[r2SCAN] Cu3Al20Sb21 (P1): formation energy = -0.2 eV/atom
[r2SCAN] Pu5AgHg2 (I4/mcm): formation energy = -0.2 eV/atom
[r²SCAN+rVV10] monoclinic InO6SbZr (P21): formation energy = -2.4 eV/atom
[r2SCAN] Sc2TiSi (Pbcm): formation energy = -0.5 eV/atom
[r2SCAN] triclinic InOW (P-1): formation energy = -1.0 eV/atom
[r²SCAN+rVV10] orthorhombic CY (Cmc21): formation energy = -0.4 eV/atom
[r²SCAN+rVV10] MgMo2Se7 (P1): formation energy = -0.6 eV/atom
[r2SCAN] BaIn2ZrSe6 (P-1): formation energy = -1.3 eV/atom
[r2SCAN] tetragonal Fe3InRh4 (P4/mmm): formation energy = -0.3 eV/atom
[r²SCAN+rVV10] tetragonal CrTe (P4/nmm): formation energy = -0.2 eV/atom
[HSE06] Al4TiO8 (R-3m): formation energy = -2.9 eV/atom
[r2SCAN] tetragonal AsBSi2 (P-42c): formation energy = -0.1 eV/atom
[r2SCAN] orthorhombic BaSbTe4Zn (Pnnm): formation energy = -0.8 eV/atom
[r2SCAN] tetragonal Al2N4W (I-42d): formation energy = -1.0 eV/atom
[r²SCAN+rVV10] hexagonal Au2RuTe3 (P63/mmc): formation energy = 0.1 eV/atom
[r2SCAN] trigonal N2WZn (P3m1): formation energy = -0.4 eV/atom